First-principles data

With r2SCAN+U, we obtain for tetragonal Rb<sub>2</sub>CrCl<sub>2</sub>F<sub>4</sub> [I4/mmm, No. 139] a number of 2p electrons per fluorine atom in filled states of 5.6 and a DOS-weighted average of E − E<sub>VBM</sub> over occupied F 2p states of -3.24 eV.
With DFT (r2SCAN), we obtain for Ca2Ni3RuP4 [P-4m2] a number of 3d electrons per nickel atom in filled states of 8.9, a centroid of the occupied Ni 3d PDOS (E<sub>F</sub> = 0) of -2.65 eV, a number of 4d electrons per ruthenium atom in filled states of 7.5, a centroid of the occupied Ru 4d PDOS (E<sub>F</sub> = 0) of -3.07 eV, a number of 3p electrons per phosphorus atom in filled states of 3.9 and a centroid of the occupied P 3p PDOS (E<sub>F</sub> = 0) of -4.62 eV.
With DFT (r2SCAN), we obtain for orthorhombic La<sub>2</sub>CuScSe<sub>5</sub> [Cmc2<sub>1</sub>, No. 36] a number of 4p electrons per selenium atom in filled states of 4.7 and a DOS-weighted average of E − E<sub>VBM</sub> over occupied Se 4p states of -3.07 eV.
Calculations on orthorhombic Sr<sub>2</sub>LaAg<sub>3</sub> [Cmmm, No. 65] with DFT (r2SCAN) yield a number of 5d electrons per lanthanum atom in filled states of 2.6, a centroid of the occupied La 5d PDOS (E<sub>F</sub> = 0) of -1.64 eV, a number of 4f electrons per lanthanum atom in filled states of 0.1, a centroid of the occupied La 4f PDOS (E<sub>F</sub> = 0) of -1.81 eV, a number of 4d electrons per silver atom in filled states of 9.8 and a centroid of the occupied Ag 4d PDOS (E<sub>F</sub> = 0) of -4.97 eV.
Calculations on monoclinic Na<sub>3</sub>Sc<sub>2</sub>InSe<sub>6</sub> [C2/m, No. 12] with DFT (r2SCAN) yield a number of 3d electrons per scandium atom in filled states of 1.6, a number of 5s electrons per indium atom in filled states of 1.0, a DOS-weighted average of E − E<sub>VBM</sub> over occupied In 5s states of -5.74 eV, a number of 5p electrons per indium atom in filled states of 1.6, a number of 4p electrons per selenium atom in filled states of 4.9 and a DOS-weighted average of E − E<sub>VBM</sub> over occupied Se 4p states of -1.85 eV.
With r2SCAN+U, we obtain for monoclinic BaMo<sub>3</sub>(BO<sub>3</sub>)<sub>4</sub> [C2, No. 5] a number of 5p electrons per barium atom in filled states of 5.9, a DOS-weighted average of E − E<sub>VBM</sub> over occupied Ba 5p states of -11.12 eV, a number of 4d electrons per molybdenum atom in filled states of 3.9, a DOS-weighted average of E − E<sub>VBM</sub> over occupied Mo 4d states of -2.96 eV, a number of 2p electrons per boron atom in filled states of 1.0 and a DOS-weighted average of E − E<sub>VBM</sub> over occupied B 2p states of -5.76 eV.
Calculations on Ta2Nb3Fe [Cmmm] with DFT (r2SCAN) yield a number of 5d electrons per tantalum atom in filled states of 4.0, a centroid of the occupied Ta 5d PDOS (E<sub>F</sub> = 0) of -1.92 eV, a number of 4d electrons per niobium atom in filled states of 4.3, a centroid of the occupied Nb 4d PDOS (E<sub>F</sub> = 0) of -1.91 eV, a number of 3d electrons per iron atom in filled states of 6.7 and a centroid of the occupied Fe 3d PDOS (E<sub>F</sub> = 0) of -2.13 eV.
Calculations on monoclinic Co<sub>2</sub>Ni<sub>5</sub>Pt<sub>2</sub> [C2/m, No. 12] with DFT (r2SCAN) yield a number of 3d electrons per cobalt atom in filled states of 7.7, a centroid of the occupied Co 3d PDOS (E<sub>F</sub> = 0) of -2.87 eV, a number of 3d electrons per nickel atom in filled states of 8.8, a centroid of the occupied Ni 3d PDOS (E<sub>F</sub> = 0) of -2.27 eV, a number of 5d electrons per platinum atom in filled states of 9.0 and a centroid of the occupied Pt 5d PDOS (E<sub>F</sub> = 0) of -4.05 eV.
With r2SCAN+rVV10, we obtain for C16H16BClFeO3 [P-1] a number of 2p electrons per carbon atom in filled states of 2.8, a DOS-weighted average of E − E<sub>VBM</sub> over occupied C 2p states of -4.62 eV, a number of 2p electrons per oxygen atom in filled states of 4.4, a DOS-weighted average of E − E<sub>VBM</sub> over occupied O 2p states of -5.45 eV, a number of 3p electrons per chlorine atom in filled states of 5.3 and a DOS-weighted average of E − E<sub>VBM</sub> over occupied Cl 3p states of -2.89 eV.
With DFT (r2SCAN), we obtain for hexagonal PdAg<sub>2</sub>Zn<sub>6</sub> [P-62m, No. 189] a number of 4d electrons per palladium atom in filled states of 9.6, a centroid of the occupied Pd 4d PDOS (E<sub>F</sub> = 0) of -3.43 eV, a number of 4d electrons per silver atom in filled states of 9.9, a centroid of the occupied Ag 4d PDOS (E<sub>F</sub> = 0) of -5.53 eV, a number of 3d electrons per zinc atom in filled states of 10 and a centroid of the occupied Zn 3d PDOS (E<sub>F</sub> = 0) of -7.73 eV.
Calculations on orthorhombic BaDy<sub>2</sub>MnO<sub>5</sub> [Pnma, No. 62] with r2SCAN+U yield a number of 2p electrons per oxygen atom in filled states of 5.1 and a DOS-weighted average of E − E<sub>VBM</sub> over occupied O 2p states of -3.56 eV.
Calculations on BaFe2In9 [P6/mmm] with DFT (r2SCAN) yield a number of 5p electrons per indium atom in filled states of 2.1 and a centroid of the occupied In 5p PDOS (E<sub>F</sub> = 0) of -3.31 eV.
With DFT (r2SCAN), we obtain for tetragonal Cr<sub>2</sub>NiPt<sub>9</sub> [P4/mmm, No. 123] a number of 3d electrons per chromium atom in filled states of 4.9, a centroid of the occupied Cr 3d PDOS (E<sub>F</sub> = 0) of -2.24 eV, a number of 3d electrons per nickel atom in filled states of 8.7, a centroid of the occupied Ni 3d PDOS (E<sub>F</sub> = 0) of -1.97 eV, a number of 5d electrons per platinum atom in filled states of 8.9 and a centroid of the occupied Pt 5d PDOS (E<sub>F</sub> = 0) of -3.67 eV.
With r2SCAN+U, we obtain for monoclinic Tl<sub>2</sub>PbNi<sub>2</sub>O<sub>6</sub> [C2/m, No. 12] a number of 6s electrons per thallium atom in filled states of 1.3, a centroid of the occupied Tl 6s PDOS (E<sub>F</sub> = 0) of -4.70 eV, a number of 6p electrons per thallium atom in filled states of 0.8, a centroid of the occupied Tl 6p PDOS (E<sub>F</sub> = 0) of -4.29 eV, a number of 6s electrons per lead atom in filled states of 1.0 and a centroid of the occupied Pb 6s PDOS (E<sub>F</sub> = 0) of -7.84 eV.
With DFT (r2SCAN), we obtain for MnRh3In2 [Cmmm] a number of 3d electrons per manganese atom in filled states of 5.4, a centroid of the occupied Mn 3d PDOS (E<sub>F</sub> = 0) of -2.78 eV, a number of 4d electrons per rhodium atom in filled states of 8.5, a centroid of the occupied Rh 4d PDOS (E<sub>F</sub> = 0) of -2.36 eV, a number of 5s electrons per indium atom in filled states of 1.0 and a centroid of the occupied In 5s PDOS (E<sub>F</sub> = 0) of -6.72 eV.
With r2SCAN+rVV10, we obtain for orthorhombic CsGd<sub>2</sub>Ag<sub>3</sub>Te<sub>5</sub> [Cmcm, No. 63] a number of 5p electrons per cesium atom in filled states of 6.0, a DOS-weighted average of E − E<sub>VBM</sub> over occupied Cs 5p states of -8.67 eV, a number of 4d electrons per silver atom in filled states of 9.9, a DOS-weighted average of E − E<sub>VBM</sub> over occupied Ag 4d states of -4.27 eV, a number of 5d electrons per gadolinium atom in filled states of 1.9 and a number of 4f electrons per gadolinium atom in filled states of 7.1.